Within r2SCAN, antifluorite Cu<sub>2</sub>Se is found to have a mass density of 7.11 g/cm^3, an E<sub>coh</sub> of 3.47 eV/atom and a DOS(E<sub>F</sub>) of 0.011 per eV per atom. In experiments on it, the density is 6.84 g/cm³ (cubic C1). In experiments on Cu2Se (phase not stated), the cohesive energy is 3.34 eV per atom (heats of formation).

Within r2SCAN, AgSi<sub>2</sub>P<sub>3</sub> in Imm2, #44 is found to have a mass density of 3.67 g/cm^3, a decomposition energy ΔE<sub>d</sub> (compound minus competing phases) of -8 meV/atom, an E<sub>coh</sub> of 3.88 eV/atom and a DOS(E<sub>F</sub>) of 0.03 per eV per atom.

AsCl<sub>7</sub> in P2<sub>1</sub>/m, #11 was studied in r2SCAN+D4, where its mass density equals 2.05 g/cm^3 and its decomposition energy ΔE<sub>d</sub> (compound minus competing phases) equals 44 meV/atom.

Within r2SCAN, ReNiAl2 in I4/mmm is found to have a mass density of 9.52 g/cm^3, an E<sub>coh</sub> of 5.19 eV/atom and a DOS(E<sub>F</sub>) of 0.41 per eV per atom.

Within optB86b-vdW, HSi<sub>2</sub>O<sub>3</sub>Cl in R3m, #160 is found to have a mass density of 1.95 g/cm^3 and a decomposition energy ΔE<sub>d</sub> (compound minus competing phases) of 45 meV/atom.

Within r2SCAN+U, BaCo<sub>2</sub>O<sub>3</sub>(CO<sub>3</sub>) in P1, #1 is found to have a mass density of 4.85 g/cm^3 and a decomposition energy ΔE<sub>d</sub> (compound minus competing phases) of 87 meV/atom.

Ta<sub>3</sub>Nb<sub>4</sub>B<sub>2</sub>C<sub>6</sub> in P-6m2, #187 was studied in r2SCAN, where its mass density equals 10.37 g/cm^3, its decomposition energy ΔE<sub>d</sub> (compound minus competing phases) equals 62 meV/atom, its E<sub>coh</sub> equals 7.82 eV/atom and its DOS(E<sub>F</sub>) equals 0.33 per eV per atom.

Na<sub>2</sub>CaHfH<sub>8</sub> in I-4, #82 was studied in r2SCAN, where its mass density equals 3.20 g/cm^3, its decomposition energy ΔE<sub>d</sub> (compound minus competing phases) equals -1 meV/atom and its E<sub>coh</sub> equals 2.87 eV/atom.

Within r2SCAN, MnCrTeSeBr in Pnma is found to have a mass density of 5.26 g/cm^3, a decomposition energy ΔE<sub>d</sub> (compound minus competing phases) of 56 meV/atom and an E<sub>coh</sub> of 3.38 eV/atom.

Cu<sub>6</sub>NbVSe<sub>8</sub> in P-42m, #111 was studied in r2SCAN, where its mass density equals 5.41 g/cm^3, its decomposition energy ΔE<sub>d</sub> (compound minus competing phases) equals 0 meV/atom and its E<sub>coh</sub> equals 4.01 eV/atom.

CoO<sub>2</sub>H in P6<sub>3</sub>/mmc, #194 was studied in PBE, where its mass density equals 4.89 g/cm^3, its decomposition energy ΔE<sub>d</sub> (compound minus competing phases) equals 7 meV/atom and its E<sub>coh</sub> equals 4.42 eV/atom. Experimentally, CoO2H (P63/mmc) has a density of 4.912 g/cm³ (heterogenite, calculated from X-ray cell).

TiVF<sub>6</sub> in R-3, #148 was studied in r2SCAN+rVV10, where its mass density equals 3.48 g/cm^3, its decomposition energy ΔE<sub>d</sub> (compound minus competing phases) equals -43 meV/atom and its E<sub>coh</sub> equals 5.43 eV/atom.

Within r2SCAN, AlEuCa$_{2}$O$_{5}$ in P4mm is found to have a mass density of 5.11 g/cm^3, a decomposition energy ΔE<sub>d</sub> (compound minus competing phases) of 45 meV/atom and an E<sub>coh</sub> of 5.90 eV/atom.

Zr<sub>2</sub>V<sub>3</sub>Ga in P6<sub>3</sub>/mmc, #194 was studied in r2SCAN, where its mass density equals 6.53 g/cm^3, its decomposition energy ΔE<sub>d</sub> (compound minus competing phases) equals 58 meV/atom, its E<sub>coh</sub> equals 4.91 eV/atom and its DOS(E<sub>F</sub>) equals 1.03 per eV per atom.

LaIrTe in Pnma, #62 was studied in r2SCAN, where its mass density equals 10.25 g/cm^3, its E<sub>coh</sub> equals 5.50 eV/atom and its DOS(E<sub>F</sub>) equals 0.173 per eV per atom.

Within PBE, UAsSe in P4/nmm, #129 is found to have a mass density of 9.74 g/cm^3, a decomposition energy ΔE<sub>d</sub> (compound minus competing phases) of -52 meV/atom, an E<sub>coh</sub> of 4.92 eV/atom and a DOS(E<sub>F</sub>) of 1.94 per eV per atom. Measurements on it find a density of 9.831 g/cm³ (PbFCl type, X-ray diffraction).

Ba2Sr2As2Te in R-3m was studied in r2SCAN+rVV10, where its mass density equals 4.51 g/cm^3 and its E<sub>coh</sub> equals 3.98 eV/atom.

Pr<sub>2</sub>AlRhO<sub>6</sub> in R-3, #148 was studied in r2SCAN, where its mass density equals 7.33 g/cm^3 and its decomposition energy ΔE<sub>d</sub> (compound minus competing phases) equals 22 meV/atom.

Eu<sub>2</sub>NbMoN<sub>4</sub> in Pmma, #51 was studied in PBE, where its mass density equals 9.14 g/cm^3, its decomposition energy ΔE<sub>d</sub> (compound minus competing phases) equals 40 meV/atom, its E<sub>coh</sub> equals 5.76 eV/atom and its DOS(E<sub>F</sub>) equals 0.73 per eV per atom.

Sr(N<sub>3</sub>)<sub>2</sub> in C2/c, #15 was studied in r2SCAN, where its mass density equals 2.76 g/cm^3, its decomposition energy ΔE<sub>d</sub> (compound minus competing phases) equals 90 meV/atom and its E<sub>coh</sub> equals 4.55 eV/atom. In the lab, Sr(N3)2 (Fddd) shows a density of 2.73 g/cm³.

La<sub>3</sub>RuC<sub>4</sub> in Immm, #71 was studied in PBE, where its mass density equals 7.20 g/cm^3, its decomposition energy ΔE<sub>d</sub> (compound minus competing phases) equals 120 meV/atom, its E<sub>coh</sub> equals 6.46 eV/atom and its DOS(E<sub>F</sub>) equals 0.45 per eV per atom.

Within r2SCAN+D4, TaSbO<sub>3</sub> in P-1, #2 is found to have a mass density of 6.34 g/cm^3 and a decomposition energy ΔE<sub>d</sub> (compound minus competing phases) of 157 meV/atom.

Pb<sub>2</sub>Th<sub>5</sub>O<sub>11</sub>F<sub>2</sub> in Imm2, #44 was studied in r2SCAN, where its mass density equals 9.14 g/cm^3 and its E<sub>coh</sub> equals 7.02 eV/atom.

Within r2SCAN, MgPdCuAu in I-4m2 is found to have a mass density of 10.84 g/cm^3, an E<sub>coh</sub> of 3.68 eV/atom and a DOS(E<sub>F</sub>) of 0.269 per eV per atom.

Within r2SCAN, Ca<sub>7</sub>Au<sub>3</sub> in P6<sub>3</sub>mc, #186 is found to have a mass density of 4.64 g/cm^3, a decomposition energy ΔE<sub>d</sub> (compound minus competing phases) of 2 meV/atom, an E<sub>coh</sub> of 3.08 eV/atom and a DOS(E<sub>F</sub>) of 0.64 per eV per atom.

ScAl in Cmcm was studied in r2SCAN, where its mass density equals 2.97 g/cm^3, its decomposition energy ΔE<sub>d</sub> (compound minus competing phases) equals 33 meV/atom, its E<sub>coh</sub> equals 4.25 eV/atom and its DOS(E<sub>F</sub>) equals 0.64 per eV per atom.

Sr<sub>2</sub>MgTeO<sub>6</sub> in C2/m, #12 was studied in r2SCAN, where its mass density equals 5.65 g/cm^3, its decomposition energy ΔE<sub>d</sub> (compound minus competing phases) equals -64 meV/atom and its E<sub>coh</sub> equals 5.01 eV/atom.

As in P2/m, #10 was studied in PBEsol, where its mass density equals 5.91 g/cm^3 and its DOS(E<sub>F</sub>) equals 0.11 per eV per atom. As measured, As (rhombohedral, R-3m) has a density of 5776 kg/m³, or 5.776 g/cm³.

OsBr4 in Cmmm was studied in r2SCAN, where its mass density equals 5.70 g/cm^3, its decomposition energy ΔE<sub>d</sub> (compound minus competing phases) equals -96 meV/atom and its E<sub>coh</sub> equals 2.94 eV/atom.

Cs<sub>2</sub>NaCoAs<sub>2</sub> in C2/m, #12 was studied in r2SCAN, where its mass density equals 4.53 g/cm^3, its decomposition energy ΔE<sub>d</sub> (compound minus competing phases) equals 88 meV/atom and its E<sub>coh</sub> equals 2.54 eV/atom.

Cr<sub>6</sub>IrSi in Pm-3, #200 was studied in PBE, where its mass density equals 9.17 g/cm^3, its decomposition energy ΔE<sub>d</sub> (compound minus competing phases) equals 16 meV/atom, its E<sub>coh</sub> equals 4.79 eV/atom and its DOS(E<sub>F</sub>) equals 0.83 per eV per atom.

Cs2CuInCl6 in Fm-3m was studied in r2SCAN+rVV10, where its mass density equals 4.18 g/cm^3 and its E<sub>coh</sub> equals 3.34 eV/atom.